Computed values

Q: What does Boltzmann equation in r²SCAN+U give for orthorhombic lanthanum molybdenum oxide (LaMoO3) (No. 62)?
A: The share of the lattice thermal conductivity that is tunnelling between modes in r2SCAN+U at 300 K is 7.13 % and the mean width of the phonons, as a share of their frequency, in r2SCAN+U at 300 K is 2.2 %.

Q: What does Boltzmann equation in r²SCAN+U give for Sr2NiMoO6 (I4/m)?
A: The share of the lattice thermal conductivity that is tunnelling between modes in r2SCAN+U at 300 K is 16.54 % and the mean width of the phonons, as a share of their frequency, in r2SCAN+U at 300 K is 3.5 %.

Task: estimate the Boltzmann equation in r²SCAN+U result for monoclinic MoP2O7 (No. 5).
Answer: share of the lattice thermal conductivity that is tunnelling between modes in r2SCAN+U at 300 K 3.02 % and mean width of the phonons, as a share of their frequency, in r2SCAN+U at 300 K 1.7 %

Task: estimate the Boltzmann equation in r²SCAN+U result for monoclinic gadolinium tungsten oxide (Gd2W4O15) (No. 14).
Answer: share of the lattice thermal conductivity that is tunnelling between modes in r2SCAN+U at 300 K 37.58 % and mean width of the phonons, as a share of their frequency, in r2SCAN+U at 300 K 4.6 %

Task: estimate the Boltzmann equation in r²SCAN+U result for monoclinic niobium vanadium oxide (NbV3O8) (No. 8).
Answer: share of the lattice thermal conductivity that is tunnelling between modes in r2SCAN+U at 300 K 6.27 % and mean width of the phonons, as a share of their frequency, in r2SCAN+U at 300 K 2.1 %

Task: estimate the Boltzmann equation in r²SCAN+U result for rhombohedral manganese tungsten oxide (Mn3WO6) (No. 148).
Answer: share of the lattice thermal conductivity that is tunnelling between modes in r2SCAN+U at 300 K 32.72 % and mean width of the phonons, as a share of their frequency, in r2SCAN+U at 300 K 6.0 %

Task: estimate the Boltzmann equation in r²SCAN+U result for trigonal magnesium nickel fluoride (MgNi2F6) (No. 162).
Answer: share of the lattice thermal conductivity that is tunnelling between modes in r2SCAN+U at 300 K 3.42 % and mean width of the phonons, as a share of their frequency, in r2SCAN+U at 300 K 1.2 %

Task: estimate the Boltzmann equation in r²SCAN+U result for Ba3Mn2O8 (R-3m).
Answer: share of the lattice thermal conductivity that is tunnelling between modes in r2SCAN+U at 300 K 31.71 % and mean width of the phonons, as a share of their frequency, in r2SCAN+U at 300 K 7.2 %

Q: What does Boltzmann equation in r²SCAN+U give for orthorhombic bismuth iron aluminum oxide (Bi2Fe2Al2O9) (No. 55)?
A: The share of the lattice thermal conductivity that is tunnelling between modes in r2SCAN+U at 300 K is 7.3 % and the mean width of the phonons, as a share of their frequency, in r2SCAN+U at 300 K is 1.7 %.

Task: estimate the Boltzmann equation in r²SCAN+U result for MgV2O5 (Cmcm).
Answer: share of the lattice thermal conductivity that is tunnelling between modes in r2SCAN+U at 300 K 6.81 % and mean width of the phonons, as a share of their frequency, in r2SCAN+U at 300 K 2.6 %

Task: estimate the Boltzmann equation in r²SCAN+U result for triclinic AlVO4 (aluminum orthovanadate) (No. 2).
Answer: share of the lattice thermal conductivity that is tunnelling between modes in r2SCAN+U at 300 K 8.16 %, ratio of the best direction's lattice thermal conductivity to the worst's at 300 K by the Boltzmann equation in r2SCAN+U 1.36, lattice thermal conductivity in its worst direction at 300 K by the Boltzmann equation in r2SCAN+U 6.67 W/(m K), mean width of the phonons, as a share of their frequency, in r2SCAN+U at 300 K 1.3 % and mean lattice thermal conductivity at 300 K by the Boltzmann equation in r2SCAN+U 7.97 W/(m K)

Task: estimate the Boltzmann equation in r²SCAN+U result for orthorhombic beryllium gallium oxide (BeGa2O4) (No. 62).
Answer: share of the lattice thermal conductivity that is tunnelling between modes in r2SCAN+U at 300 K 4.97 %, ratio of the best direction's lattice thermal conductivity to the worst's at 300 K by the Boltzmann equation in r2SCAN+U 1.96, lattice thermal conductivity in its worst direction at 300 K by the Boltzmann equation in r2SCAN+U 7.25 W/(m K), mean width of the phonons, as a share of their frequency, in r2SCAN+U at 300 K 1.6 % and mean lattice thermal conductivity at 300 K by the Boltzmann equation in r2SCAN+U 10.79 W/(m K)